With DFT (r2SCAN), we obtain for monocalcium aluminate-II a Ca RMS displacement per axis at 298 K of 0.093 angstrom, an Al RMS displacement per axis at 298 K of 0.071 angstrom and an O RMS displacement per axis at 298 K of 0.092 angstrom.
With r2SCAN+rVV10, we obtain for praseodymium oxyiodide (PrOI) (P4/nmm) (remark: 4f levels left out) an energy above hull (E_hull) of 0.0 meV/atom, a volumetric mass density of 6.07 g/cm3 and a ΔHf (incl. SOC) of -2.945 eV per atom.
With DFT (r2SCAN), we obtain for the Ta-Pt compound TaPt2 (Cmcm) a temperature coefficient of resistance (TCR) at room temperature of 0.35 % per K, a volume resistivity at 77 K of 4.6 micro-ohm cm, an electrical resistivity ρ at room temperature of a 8 nm wire oriented along the most favourable of the three axes of 39 micro-ohm cm, a current-weighted electron mean free path at room temperature of 8.1 nm, a transport relaxation time τtr (Drude model, 300 K) of 11 fs and an electronic thermal conductivity κe at room temperature estimated using the Wiedemann-Franz law of 32 W/(m·K).
With r2SCAN+rVV10 and r2SCAN, we obtain for defect chalcopyrite HgIn2Te4 (I-4) a maximum thickness-shear electromechanical coupling coefficient k² of 1.8 %, a maximum effective transverse piezoelectric coefficient e31,f of 0.23 C/m2 and a maximum piezoelectric energy-harvesting figure of merit (FOM) of 0.43 GPa.